[HSE06] amorphous Al2O3 on amorphous InGaZnO4, In atom (bonded to 5 O at 2.06 to 2.22 Å; 3.3 Å from the defect's centre; 1.3 Å into the amorphous InGaZnO4 from the interface) at an O vacancy with added S (charge +2; 0.7 Å into the amorphous InGaZnO4 from the interface) in a stack (remark: one small model of the interface; includes a wider rearrangement of the stack; atoms move off their sites): ground-state IAO charge of In = 1.24 e
[HSE06] a-SiO2/a-InGaZnO4 stack, In atom (bonded to 4 O at 2.02 to 2.19 Å and 1 N at 2.28 Å; bonded to the added N; 0.1 Å into the amorphous InGaZnO4 from the interface) at an O vacancy with added N (charge +1; 0.3 Å into the amorphous InGaZnO4 from the interface) in a stack (remark: one small model of the interface; includes a wider rearrangement of the stack): ground-state IAO charge of In = 1.21 e
[HSE06] a-HfO2/a-InGa3Zn2O8 stack, In atom (bonded to 6 O at 2.04 to 2.38 Å; 1.5 Å from the defect's centre; 2.3 Å into the amorphous InGa3Zn2O8 from the interface) at a Ga vacancy with added 2 H (charge +2; spin moment 1 μB; 2.3 Å into the amorphous InGa3Zn2O8 from the interface) in a stack (remark: one small model of the interface; includes a wider rearrangement of the stack; an unsure alignment; atoms move off their sites; the passivant doesn't stay bonded at the defect): ground-state IAO charge of In = 1.22 e